DFT results

## an extra F atom in amorphous Ta4N5, in one cell, at the most stable site, with nearby atoms Ta 2.09, Ta 2.25, Ta 2.40 Å away, without zero-point energy
r²SCAN results
remark: not checked against measurements; a most stable site has a host atom moved to another place, and a lower one may have been missed; a learned potential made the glass
solution energy at the most stable site (per atom, from F2 gas): -4.73 eV

## one chlorine atom introduced into the amorphous Ta2N structure, in one cell, at the most stable site, with nearby atoms Ta 2.51, Ta 2.56, Ta 2.67, Ta 2.68, Ta 2.78, N 2.79 Å away, without zero-point energy
r²SCAN results
remark: not checked against measurements; the glass itself settled at a site, which makes this unsure; a most stable site has a host atom moved to another place, and a lower one may have been missed; a learned potential made the glass
solution energy at the most stable site (per atom, from Cl2 gas): -1.38 eV

## one hydrogen atom introduced into the amorphous Ti60Ni40 structure, one cell, deepest site, neighbors: Ti (1.85 Å), Ti (1.87 Å), Ti (1.89 Å), Ti (1.89 Å), ZPE excluded
RPBE on rescaled r2SCAN geometries results
remark: the same calculation in r2SCAN missed its lab check on diffusion barriers; a learned potential made the glass
solution energy at the most stable site (per atom, from H2 gas): -0.61 eV

## one oxygen atom introduced into the amorphous Ru37Ta37N26 structure, single cell, lowest-energy site, Ta neighbors at 2.05, 2.15 and 2.17 Å, no ZPE
PBEsol on rescaled r2SCAN geometries results
remark: not checked against measurements; a learned potential made the glass
solution energy at the most stable site (per atom, from triplet O2 gas): -3.65 eV